Computed values

crystal, space group, theory, remark, result
triclinic LiLa7Ni8O32, #1, r2SCAN+U, the magnetic order is undecided, largest atomic magnetic moment 0.92 μB; J_s 0.00 T; ferromagnetic stabilization energy relative to the lowest competing magnetic order -2 meV per magnetic atom
Th3Mn, Cmcm, r²SCAN, -, largest atomic magnetic moment 3.65 μB; J_s 0.00 T; Fermi-level spin polarization magnitude 0.00 %; ferromagnetic stabilization energy relative to the lowest competing magnetic order -9 meV per magnetic atom